Simulation summary

We ran r2SCAN with semicore states on the 96 O atoms in amorphous In-Zn oxide (In:Zn = 2:1) (defect-free, quenched sample 6) (remark: such values missed their lab check; a learned potential made the glass) and found that its overall mean magnitude of the ¹⁷O NMR quadrupolar coupling C_Q is 2.94 MHz, its mean absolute ¹⁷O quadrupolar coupling constant C_Q over the 20 sites coordinated by 3 metal atoms is 4.49 MHz and its mean absolute ¹⁷O quadrupolar coupling constant C_Q over the 75 sites coordinated by 4 metal atoms is 2.54 MHz.
We ran r2SCAN with semicore states on the 84 O atoms in amorphous InGaZnO_x (In/Ga/Zn molar ratio 1/1/4) (no defects, quench #6) (remark: such values missed their lab check; a learned potential made the glass) and found that its overall mean magnitude of the ¹⁷O NMR quadrupolar coupling C_Q is 3.01 MHz, its mean absolute ¹⁷O quadrupolar coupling constant C_Q over the 25 sites coordinated by 3 metal atoms is 4.43 MHz and its mean absolute ¹⁷O quadrupolar coupling constant C_Q over the 59 sites coordinated by 4 metal atoms is 2.41 MHz.